Calculated properties

ReSTe (space group R3m) by revPBE -> density of states within about 0.2 eV of the Fermi level 0.750 states/eV per atom, mean Fermi velocity 3.201 10⁵ m/s